* Ru(0001)-p(2×2)-O (θ = 1/4, hcp sites), surface Ru atom (bonded to O and 9 Ru, and to Zn of the adsorbate; 1.1 Å below the adsorbate-free surface's top heavy atom; one of 3 alike) beside the adsorbed product of the step ZnEt2 → ZnEt* + Et*, adsorbate coverage of 0.99 per nm²: RPBE ΔSCF on r2SCAN+rVV10 geometries (remark: its lab check passed, but had no case like this; the product may have lower forms) core-level Ru 3d5/2 binding energy (from the Fermi level, calibrated to one measured line) 280.00 eV, core-level Ru 3d5/2 binding-energy shift (relative to the substrate's own line) 0.01 eV
* clean RuAl(110) slab, Ru atom (in O3Ru; bonded to 3 O, and to 2 Ru of the surface) of reacted RuO4 (split into O2Ru (on Al and Ru) and 2 × O (on Al and Ru)), adsorbate coverage of 1.00 per nm²: RPBE ΔSCF on r2SCAN+rVV10 geometries (remark: its lab check passed, but had no case like this; its calibration, in a metal, may not carry over; other products may be lower; less sure for a transition metal in a compound) core-level Ru 3d5/2 binding energy (from the Fermi level, calibrated to one measured line) 280.80 eV